DFT results

Within RPBE//r2SCAN+rVV10, the etch step (*Ge)3GeF + HCl(g) → (*Ge)2GeClF + *GeH (HCl breaking the Ge-Ge back bond) on Ge(111) with one F on each top Ge atom (surface area of 1.25 nm² per cell) (remark: r2SCAN+rVV10 missed its lab check on barriers) is found to have an activation energy Ea, referenced to the adsorbed state of 1.73 eV, an energy of the transition state relative to the isolated reactants of 1.96 eV, a reverse activation energy of 1.03 eV and an overall barrier (largest rise from any state to a later one) of 1.96 eV. The reaction SiCl3* → SiCl2* + Cl* (further dissociation; following Si2Cl6 → SiCl3* + SiCl3*; the grafted Si is bonded to one O of the surface; SiCl3 = trichlorosilyl) on bare (0001) surface of α-Al₂O₃ (A = 1.37 nm² per surface cell) was studied in HSE06-D3(BJ)//r2SCAN+rVV10 (remark: not checked against measurements), where its activation barrier from the start of the path equals 0.13 eV and its reverse activation energy equals 0.00 eV. Within rev-vdW-DF2//r2SCAN+rVV10, the reaction Ga-O-H* + SiCl4 → Ga-O-SiCl3* + HCl (next cycle's ligand exchange; following O-H* + GaMe3 → O-GaMe2* + CH4 and then O-GaMe2* + H2O → O-GaMe(OH)* + CH4 and then O-GaMe(OH)* + H2O → O-Ga(OH)2* + CH4; the grafted Ga is bonded to one O and one OH of the surface) on α-cristobalite SiO₂(101) at a hydroxyl coverage of 4.9 nm⁻² (one OH per silanol Si) (in-plane supercell area of 1.63 nm²) (remark: r2SCAN+rVV10 missed its lab check on barriers; a lower path may exist; the saddle covers only part of the step; the starting surface has a lower form) is found to have a forward barrier from the adsorbed state of 0.42 eV, a ΔE‡ relative to separated reactants of -0.04 eV, an activation barrier for the reverse reaction, starting from the adsorbed products of 0.85 eV and an overall kinetic barrier (largest E_later − E_earlier over all pairs of states, counting desorption) of 0.42 eV. Within HSE06-D3(BJ)//r2SCAN+rVV10, the reaction SiH3(NiPr2) → SiH3* + NiPr2* (dissociative adsorption) on clean Si(100) with a buckled-dimer p(2×2) reconstruction (in-plane supercell area of 1.18 nm²) (remark: r2SCAN+rVV10 missed its lab check on barriers; the path was followed in a higher electronic state) is found to have a forward barrier from the adsorbed state of 0.37 eV, a ΔE‡ relative to separated reactants of -1.15 eV, a reverse activation energy of 1.32 eV and an overall energy barrier (largest rise from any state to a subsequent one) of 0.37 eV. The ligand transfer O* + CF4 → O-CF3* + F*, which hands F to a top Hf atom (originally bonded to 5 O) on uncovered amorphous HfO₂ surface (surface area of 1.19 nm² per cell) was studied in r2SCAN+rVV10 (remark: not checked against measurements; a lower path may exist; one patch of a glass that a learned potential made), where its activation energy Ea, referenced to the adsorbed state equals 1.66 eV, its energy of the transition state relative to the isolated reactants equals 1.16 eV, its reverse activation energy equals 3.34 eV and its overall barrier (largest rise from any state to a later one) equals 1.66 eV. The etch step (*N)SiF3 + H(g) → *N• + SiHF3(g) (H• breaking the last Si-N back bond, from the Si side; once the site has reacted with 2 HF) on (0001) face of beta-Si₃N₄ bearing 6.0 fluorine atoms and 6.0 NH groups per square nanometer (simulation cell of 1.50 nm²) was studied in HSE06-D3(BJ)//r2SCAN+rVV10 with a ωB97M-V cluster correction (remark: r2SCAN+rVV10 missed its lab check on barriers; a lower path may exist; semilocal DFT tends to lower or remove radicals' barriers), where its forward barrier from the adsorbed state equals 1.04 eV, its E(TS) − E(separated reactants) equals 1.06 eV, its Ea,rev (from adsorbed products) equals 0.52 eV and its overall barrier height (greatest energy of any state above any preceding one, desorption steps included) equals 1.06 eV.